monoclinic SnTiS₂Se₂ in C2/m, sheet, 2-layer stack by PBE+D3(BJ) → work function φ 5.86 eV
tetragonal Al₂CuRh(110) surface in P4/mmm, 6.3 Å thick layer by DFT-PBEsol → work function φ 4.74 eV